Simulation summary

Within PBE, Ca2RuO4 (I4/mmm) is found to have a formation enthalpy of -2.1 eV/atom.